Computed values

Crystal	Case	Functional	Remark	Result
complex-formation equilibrium In(C2O4)(H2O)4⁺ + C2O4²⁻ = In(C2O4)2(H2O)2⁻ + 2 H2O in aqueous medium	ligand, in any protonation state: oxalate	PBE0-D3(BJ)/SMD//B3LYP-D4 with 12 explicit outer waters	the same calculation in ωB97M-V/SMD missed its lab check; the method's mean absolute error on like measurements is 2.2 log units	decadic logarithm of the complexation constant at 25 °C 3.5
[Pb(NH3)5]²⁺ + NH3 = [Pb(NH3)6]²⁺ (aqueous)	-	ωB97M-V/SMD//B3LYP-D4 with 12 explicit outer waters	this method missed its lab check; the method's mean absolute error on like measurements is 1.8 log units; a species often fell apart among outer waters	decadic logarithm of the complexation constant at 25 °C -3.0; ΔG°_rxn(25 °C) 17.2 kJ mol⁻¹
aqueous equilibrium [Co(SO4)(H2O)5] + SO4²⁻ ⇌ [Co(SO4)2(H2O)4]²⁻ + H2O	ligand, in any protonation state: sulfate	r2SCAN-D4/SMD//B3LYP-D4 with 12 explicit outer waters	the same calculation in ωB97M-V/SMD missed its lab check; the method's mean absolute error on like measurements is 1.9 log units	decadic logarithm of the complexation constant at 25 °C 2.0
the aqueous equilibrium [Mn(H2O)6]²⁺ + NO3⁻ ⇌ [Mn(NO3)(H2O)5]⁺ + H2O	ligand, in any protonation state: nitrate	ωB97M-V/C-PCM//B3LYP-D4 with no outer waters	the same calculation in ωB97M-V/SMD missed its lab check	decadic logarithm of the complexation constant at 25 °C 3.7
aqueous complexation reaction [Ga(H2O)6]3+ + C5H5N = [Ga(C5H5N)(H2O)5]3+ + H2O	ligand, in any protonation state: pyridine	ωB97M-V/SMD//B3LYP-D4 with 12 explicit outer waters	this method missed its lab check; the method's mean absolute error on like measurements is 1.8 log units	decadic logarithm of the complexation constant at 25 °C 4.0; ΔG°_rxn(25 °C) -22.6 kJ mol⁻¹
aqueous complexation reaction [Ru(NH3)5(H2O)]3+ + NH3 = [Ru(NH3)6]3+ + H2O	-	r2SCAN-D4/SMD//B3LYP-D4 with no outer waters	the same calculation in ωB97M-V/SMD missed its lab check; the method's mean absolute error on like measurements is 8.8 log units	decadic logarithm of the complexation constant at 25 °C 7.7
[Bi(H2O)8]³⁺(aq) + H2PO4⁻(aq) ⇌ [Bi(H2PO4)(H2O)7]²⁺(aq) + H2O	ligand, in any protonation state: phosphate	LC-ωPBE-D3(BJ)/SMD//B3LYP-D4 with no outer waters	the same calculation in ωB97M-V/SMD missed its lab check; the method's mean absolute error on like measurements is 8.8 log units	decadic logarithm of the complexation constant at 25 °C 7.1
complexation equilibrium [Cd(H2O)7]²⁺ + H2PO4⁻ ⇌ [Cd(H2PO4)(H2O)5]⁺ + 2 H2O in water	ligand, in any protonation state: phosphate	PBE0-D3(BJ)/SMD//B3LYP-D4 with no outer waters	the same calculation in ωB97M-V/SMD missed its lab check; the method's mean absolute error on like measurements is 8.8 log units	decadic logarithm of the complexation constant at 25 °C 6.5
substitution of N2H4 for H2O in aqueous [Ni(H2O)6]²⁺ to form [Ni(N2H4)(H2O)5]²⁺	ligand, in any protonation state: hydrazine	ωB97M-V/SMD//B3LYP-D4 with no outer waters	this method missed its lab check; the method's mean absolute error on like measurements is 8.1 log units	decadic logarithm of the complexation constant at 25 °C 5.9; ΔG°_rxn(25 °C) -33.7 kJ mol⁻¹
the aqueous equilibrium [Cr(H2O)6]³⁺ + C2H4O7P2⁴⁻ ⇌ [Cr(C2H4O7P2)(H2O)4]⁻ + 2 H2O	ligand, in any protonation state: 1-hydroxyethane-1,1-diphosphonate	ωB97M-V/C-PCM//B3LYP-D4 with no outer waters	the same calculation in ωB97M-V/SMD missed its lab check	decadic logarithm of the complexation constant at 25 °C 78.3
formation of [InF6]³⁻ and H2O from [InF5(H2O)]²⁻ and F⁻ in aqueous solution	-	ωB97M-V/SMD//B3LYP-D4 with no outer waters	this method missed its lab check; the method's mean absolute error on like measurements is 8.1 log units	decadic logarithm of the complexation constant at 25 °C 7.7; ΔG°_rxn(25 °C) -44.1 kJ mol⁻¹
the aqueous equilibrium [Cu(NH3)(H2O)4]²⁺ + NH3 ⇌ [Cu(NH3)2(H2O)4]²⁺	-	ωB97M-V/SMD//B3LYP-D4 with no outer waters	this method missed its lab check; the method's mean absolute error on like measurements is 8.1 log units	decadic logarithm of the complexation constant at 25 °C 7.8; ΔG°_rxn(25 °C) -44.6 kJ mol⁻¹
the aqueous equilibrium [Cu(H2O)6]²⁺ + C2H3N ⇌ [Cu(C2H3N)(H2O)5]²⁺ + H2O	ligand, in any protonation state: acetonitrile	ωB97M-V/C-PCM//B3LYP-D4 with no outer waters	the same calculation in ωB97M-V/SMD missed its lab check	decadic logarithm of the complexation constant at 25 °C -0.3
aqueous equilibrium [Ti(H2O)7]⁴⁺ + F⁻ ⇌ [TiF(H2O)5]³⁺ + 2 H2O	-	ωB97M-V/SMD//B3LYP-D4 with no outer waters	this method missed its lab check; the method's mean absolute error on like measurements is 8.1 log units	decadic logarithm of the complexation constant at 25 °C 36.9; ΔG°_rxn(25 °C) -210.8 kJ mol⁻¹
[SnF3(H2O)3]⁺(aq) + F⁻(aq) ⇌ [SnF4(H2O)2](aq) + H2O	-	PBE0-D3(BJ)/SMD//B3LYP-D4 with 12 explicit outer waters	the same calculation in ωB97M-V/SMD missed its lab check; the method's mean absolute error on like measurements is 2.2 log units	decadic logarithm of the complexation constant at 25 °C 5.0
the aqueous equilibrium [Bi(H2O)8]³⁺ + C3H3N2⁻ ⇌ [Bi(C3H4N2)(OH)(H2O)4]²⁺ + 3 H2O	ligand, in any protonation state: pyrazole	r2SCAN-D4/SMD//B3LYP-D4 with no outer waters	the same calculation in ωB97M-V/SMD missed its lab check; the method's mean absolute error on like measurements is 8.8 log units	decadic logarithm of the complexation constant at 25 °C 22.7
[In(H2O)6]³⁺(aq) + C3H6NO2⁻(aq) ⇌ [In(C3H6NO2)(H2O)4]²⁺(aq) + 2 H2O	ligand, in any protonation state: L-alaninate	ωB97M-V/SMD//B3LYP-D4 with no outer waters	this method missed its lab check; the method's mean absolute error on like measurements is 8.1 log units	decadic logarithm of the complexation constant at 25 °C 19.0; ΔG°_rxn(25 °C) -108.2 kJ mol⁻¹
the aqueous equilibrium [In(H2O)6]³⁺ + CH2N5⁻ ⇌ [In(CH3N5)(OH)(H2O)4]²⁺ + H2O	ligand, in any protonation state: 5-aminotetrazolate	ωB97M-V/SMD//B3LYP-D4 with no outer waters	this method missed its lab check; the method's mean absolute error on like measurements is 8.1 log units	decadic logarithm of the complexation constant at 25 °C 12.1; ΔG°_rxn(25 °C) -68.9 kJ mol⁻¹
complex formation in water (S2O3²⁻ + [In(H2O)6]³⁺ ⇌ [In(S2O3)(H2O)5]⁺ + H2O)	ligand, in any protonation state: thiosulfate	PBE0-D3(BJ)/SMD//B3LYP-D4 with no outer waters	the same calculation in ωB97M-V/SMD missed its lab check; the method's mean absolute error on like measurements is 8.8 log units	decadic logarithm of the complexation constant at 25 °C 20.8
complexation equilibrium [ZnCl3(H2O)]⁻(aq) + Cl⁻(aq) ⇌ [ZnCl4]²⁻(aq) + H2O	-	DLPNO-CCSD(T)/CBS//B3LYP-D4 plus ωB97M-V/SMD solvation with no outer waters	the same calculation in ωB97M-V/SMD missed its lab check; the method's mean absolute error on like measurements is 9.5 log units	decadic logarithm of the complexation constant at 25 °C 5.4
the aqueous equilibrium [Ga(NO3)(H2O)5]²⁺ + NO3⁻ ⇌ [Ga(NO3)2(H2O)4]⁺ + H2O	ligand, in any protonation state: nitrate	PBE0-D3(BJ)/SMD//B3LYP-D4 with 12 explicit outer waters	the same calculation in ωB97M-V/SMD missed its lab check; the method's mean absolute error on like measurements is 2.2 log units	decadic logarithm of the complexation constant at 25 °C 0.6
substitution of NH2OH for H2O in aqueous [Ni(NH2OH)2(H2O)4]²⁺ to form [Ni(NH2OH)3(H2O)3]²⁺	ligand, in any protonation state: hydroxylamine	PBE0-D3(BJ)/SMD//B3LYP-D4 with no outer waters	the same calculation in ωB97M-V/SMD missed its lab check; the method's mean absolute error on like measurements is 8.8 log units	decadic logarithm of the complexation constant at 25 °C 3.0
[Ru(H2O)6]³⁺(aq) + CHN4⁻(aq) ⇌ [Ru(CH2N4)(OH)(H2O)4]²⁺(aq) + H2O	ligand, in any protonation state: tetrazolate	PBE0-D3(BJ)/SMD//B3LYP-D4 with 12 explicit outer waters	the same calculation in ωB97M-V/SMD missed its lab check; the method's mean absolute error on like measurements is 2.2 log units	decadic logarithm of the complexation constant at 25 °C 11.7
ligand substitution in water (C4H4O5²⁻ + [Ga(H2O)6]³⁺ ⇌ [Ga(C4H4O5)(H2O)3]⁺ + 3 H2O)	ligand, in any protonation state: L-malate	DLPNO-CCSD(T)/CBS//B3LYP-D4 plus ωB97M-V/SMD solvation with no outer waters	the same calculation in ωB97M-V/SMD missed its lab check; the method's mean absolute error on like measurements is 9.5 log units	decadic logarithm of the complexation constant at 25 °C 27.3
formation of the neutral complex [Cu(HPO4)(H2O)4] from [Cu(H2O)6]²⁺ and HPO4²⁻ with release of 2 H2O in aqueous solution	ligand, in any protonation state: phosphate	r2SCAN-D4/SMD//B3LYP-D4 with 12 explicit outer waters	the same calculation in ωB97M-V/SMD missed its lab check; the method's mean absolute error on like measurements is 1.9 log units	decadic logarithm of the complexation constant at 25 °C 8.2
[AuCl2(H2O)2]⁺(aq) + Cl⁻(aq) ⇌ [AuCl3(H2O)](aq) + H2O	-	LC-ωPBE-D3(BJ)/SMD//B3LYP-D4 with no outer waters	the same calculation in ωB97M-V/SMD missed its lab check; the method's mean absolute error on like measurements is 8.8 log units	decadic logarithm of the complexation constant at 25 °C 19.3
aqueous complexation of [Sr(H2O)9]²⁺ by C6H5O7³⁻ yielding [Sr(C6H5O7)(H2O)5]⁻ plus 4 H2O	ligand, in any protonation state: citrate	ωB97M-V/C-PCM//B3LYP-D4 with no outer waters	the same calculation in ωB97M-V/SMD missed its lab check	decadic logarithm of the complexation constant at 25 °C 17.1
aqueous equilibrium [Fe(CN)4(H2O)2]²⁻ + CN⁻ ⇌ [Fe(CN)5(H2O)]³⁻ + H2O	ligand, in any protonation state: cyanide	ωB97M-V/SMD//B3LYP-D4 with 12 explicit outer waters	this method missed its lab check; the method's mean absolute error on like measurements is 1.8 log units; a species may have a lower form	decadic logarithm of the complexation constant at 25 °C 8.4; ΔG°_rxn(25 °C) -47.9 kJ mol⁻¹
the aqueous equilibrium [Zn(H2O)6]²⁺ + C2H4NO2⁻ ⇌ [Zn(C2H4NO2)(H2O)4]⁺ + 2 H2O	ligand, in any protonation state: glycinate	ωB97M-V/C-PCM//B3LYP-D4 with no outer waters	the same calculation in ωB97M-V/SMD missed its lab check	decadic logarithm of the complexation constant at 25 °C 16.8
aqueous equilibrium [In(H2O)6]³⁺ + C10H12N2O8⁴⁻ ⇌ [In(C10H12N2O8)(H2O)2]⁻ + 4 H2O	ligand, in any protonation state: ethylenediaminetetraacetate	r2SCAN-D4/SMD//B3LYP-D4 with no outer waters	the same calculation in ωB97M-V/SMD missed its lab check; the method's mean absolute error on like measurements is 8.8 log units	decadic logarithm of the complexation constant at 25 °C 60.8
ligand exchange [Fe(H2O)6]³⁺ + F⁻ → [FeF(H2O)5]²⁺ + H2O in water	-	ωB97M-V/C-PCM//B3LYP-D4 with no outer waters	the same calculation in ωB97M-V/SMD missed its lab check	decadic logarithm of the complexation constant at 25 °C 30.8
[In(H2O)6]³⁺(aq) + C3H6NO3⁻(aq) ⇌ [In(C3H6NO3)(H2O)4]²⁺(aq) + 2 H2O	ligand, in any protonation state: L-serinate	LC-ωPBE-D3(BJ)/SMD//B3LYP-D4 with no outer waters	the same calculation in ωB97M-V/SMD missed its lab check; the method's mean absolute error on like measurements is 8.8 log units	decadic logarithm of the complexation constant at 25 °C 20.2